| crystal | symmetry | system | method | remark | result |
|---|---|---|---|---|---|
| bare Rh(111) | - | loss peak (mostly the O-C stretch of CH3 bonded to O) in the infrared difference spectrum (after less before, reacting groups only, field normal to the surface, 20 cm-1 line width) of the step OMe* → O* + CH3* (earlier: OMe is adsorbed alone), 1.0 nm² cell | r2SCAN+rVV10 | not checked against measurements; the product may have lower forms | per-cell reduction in infrared intensity IIR, from peak height as a single-line equivalent 57 km/mol |
| HfO2 | Pca21 | F on O's site next to Mg on Hf's site, charge 0, spin 1/2, on the O site with 3 Hf at a mean 2.10 Å, about C1 symmetry, nucleus: Mg with 6 O at 2.08 to 2.30 Å and 1 F at 2.33 Å, part of the defect, 2.1 Å from the atom with the most spin | r2SCAN on HSE06 geometries | this charge is never the stable one; the electron may be partly the host's own; the isotropic part lacks core polarization | isotropic HFCC of magnesium-25 2.82 MHz; b(²⁵Mg) = (A∥ − a)/2 -0.17 MHz |
| (101)-oriented alpha-cristobalite SiO2 with a silanol number of 4.9 OH/nm2 (all single silanols) | - | reaction O-Ta(NtBu)(NMe2)2* + NH3 → O-Ta(NtBu)(NH2)(NMe2)* + HNMe2 (co-reactant's ligand exchange; following O-H* + Ta(NtBu)(NMe2)3 → O-Ta(NtBu)(NMe2)2* + HNMe2; the grafted Ta is bonded to one O of the surface), cell area 1.63 nm² | rev-vdW-DF2//r2SCAN+rVV10 | not checked against measurements | reactant Ead (negative for exothermic adsorption) -0.65 eV; final-state energy with the by-product desorbed, referenced to the isolated reactants 0.21 eV; net energy change from isolated reactants to isolated products at the most favorable site examined 0.13 eV; pre-desorption reaction energy E_rxn (vs. separated reactants) -0.37 eV; ΔE_des (gaseous product) 0.57 eV |
| free-standing Hf0.5Zr0.5O2 slab (parent phase: tetragonal P42/nmc, orientation: (100), cation layers: 8) | - | 3.6 x 3.6 x 5.2 Å reference cell for hkl, interleaved Hf and Zr planes, top and bottom surfaces each with 3 HF adsorbed per 37 Å² cell | r2SCAN+rVV10 | not checked against measurements; it may have no barrier to the lower form; sensitive to the arrangement of H; only metastable | average nearest-neighbour bond length in cation plane 1 starting from the higher-vacuum-level face 2.074 Å; average nearest-neighbour bond length in cation plane 2 starting from the higher-vacuum-level face 2.152 Å; average nearest-neighbour bond length in cation plane 3 starting from the higher-vacuum-level face 2.158 Å; average nearest-neighbour bond length in cation plane 4 starting from the higher-vacuum-level face 2.148 Å; average nearest-neighbour bond length in cation plane 5 starting from the higher-vacuum-level face 2.130 Å; average nearest-neighbour bond length in cation plane 6 starting from the higher-vacuum-level face 2.123 Å |
| polar Pca2₁ HfO2 with cation-site fractions of 6.25% Mg and 6.25% Mo | - | relaxed lattice parameters and positions (zero stress), one Hf28Mg2Mo2O64 SQS, no configurational averaging | DFT-LDA | not checked against measurements | average high-frequency dielectric constant ε∞ 5.42 |
| rock-salt ZrN | #225 | Cd dopant on a Zr site (Cd_Zr) | DFT (PBEsol) | not checked against measurements | change in defect formation energy at -1.5% volumetric strain under hydrostatic deformation 62 meV; change in defect formation energy at +1.5% volumetric strain under hydrostatic deformation -64 meV; formation energy shift under -2% in-plane biaxial strain on (001) 105 meV; formation energy shift under +2% in-plane biaxial strain on (001) -167 meV; formation energy relative to the unstrained crystal at -1% strain under [100] uniaxial stress 23 meV; formation energy relative to the unstrained crystal at +1% strain under [100] uniaxial stress -33 meV |
| Hf(NH2)F3 adsorbed on Hf/N-terminated HfN(100) | - | - | rev-vdW-DF2 | this method missed its lab check | E_form using solid Hf and HF, NH3 and H2 gases as references -8.89 eV |
| single-layer HfOBr2 with the NbOI2-type structure | - | geometry optimization started from a polar phase | DFT (PBEsol) | not checked against measurements; it has no polar well | lattice vector length along the metal-oxygen chain axis 3.938 Å; lattice parameter along the halogen-bridged axis 7.642 Å; vertical distance between the topmost and bottommost atoms 3.76 Å; metal–metal dimerization (long minus short M–M distance across the halogen bridges) 0.000 Å |
| wurtzite GaN | - | H–Cd defect pair (H_i–Cd_Ga), charge 0, atom: Cd with 4 N at 2.16 to 2.36 Å, part of the defect | r2SCAN ΔSCF | such values missed their lab check, which had only other elements | Cd 3d BE shift referenced to the cadmium-on-gallium defect with charge -1 1.01 eV; initial-state term of ΔEB(Cd 3d) (reference: Cd on the Ga site, defect charge -1) 0.93 eV; final-state screening term in ΔEB(Cd 3d) relative to Cd_Ga(q = -1) 0.08 eV |
| clean monoclinic ZrO2(-111) slab | - | F atom (in F4W; bonded to W; one of 2 alike) of the adsorbed product of the step WF5* → WF4* + F* (earlier: WF6 dissociates at its bond to F), adsorbate coverage of 0.75 per nm² | r2SCAN+rVV10 | the product may have lower forms | length of the F–W bond 1.84 Å; perpendicular height above the outermost heavy atom of the adsorbate-free substrate 3.3 Å |
| H2* dissociation to 2 H* on Ir(211) pre-covered with 14.6 F atoms/nm² | - | supercell area of 1.09 nm² | r2SCAN+rVV10//rev-vdW-DF2 | the same calculation in rev-vdW-DF2 missed its lab check on clean surfaces' barriers; the layer has a lower arrangement that the search missed; the layer rearranges into a higher form than its reference, and a lower one may exist; getting through the layer probably has a higher barrier; the top lies below the separated reactants or products | activation barrier relative to the adsorbed reactant -0.15 eV; transition-state energy referenced to the vapour-phase reactant -0.21 eV |
| a shorted capacitor of tetragonal (P4mm) PbZr0.5Ti0.5O3 (001) between Ni(001) electrodes | - | 17 cation planes thick, ending in PbO, ordered alloy, fcc Ni strained to fit the film, single domain | LDA on r2SCAN+rVV10 geometries | the same calculation in HSE06 missed its lab check; an interface reacted | Φn (P pointing away from the interface) 1.04 eV; EC − EF at the interface that the polarisation points towards 0.85 eV; EF − EV at the interface that the polarisation points away from 1.29 eV; p-type SBH (polarization into the interface) 1.48 eV |
| Si(100)-(2×1), with one F on each dimer atom | - | C atom (bonded to 2 H, C and Al; one of 3 alike) of intact adsorbed AlEt3, coverage 0.85 per nm² | HSE06 ΔSCF on r2SCAN+rVV10 geometries | its lab check passed, but had no case like this; at best metastable, as a reacted form is lower | C 1s binding energy (referenced to the vacuum level of the adsorbate-free surface, calibrated to one measured line) 288.30 eV |
| Si monovacancy near the SiO2/Si(001) interface (model 3) | - | 3.4 Å into the Si from interface 1, at a site bonded to 4 Si | DFT (r2SCAN) | one site in one model; shallow levels aren't counted; a nearby site is lower; a lower state of another sort isn't counted; includes a wider rearrangement of the stack | most stable defect charge state with the Fermi energy at the top of the silicon valence band 0.00 e; equilibrium defect charge for the Fermi level at EC of Si -1 e |
| zinc-blende GaSb | #216 | H–vacancy defect pair (H_i–V_Sb), charge +2, C3v symmetry, local vibrational mode: the 2nd highest of 2, a bend or wag of H across its bond to Ga, 2-fold degenerate | PBEsol at r2SCAN's lattice | - | vibrational wavenumber in the harmonic approximation using a cell with 64 sites and a single k point 438 cm-1 |
| zb-Al0.75Sc0.25N:Mg,Si with Mg on 4.17% and Si on 4.17% of cation sites | - | relaxed lattice parameters and positions (zero stress), one Al32Sc12Si2Mg2N48 SQS, no configurational averaging | HSE06 on r2SCAN+rVV10 geometries | this method missed its lab check | computed VBM–CBM gap (counting any defect levels) 3.7 eV |